First-principles data

RuCo3 (P-6m2), (11-20) surface, 7.7 Å film by PBEsol => density of states within about 0.2 eV of the Fermi level 1.272 states/eV per atom, spin polarisation near the Fermi level -27.57 %, largest spin moment on one atom 1.896 μB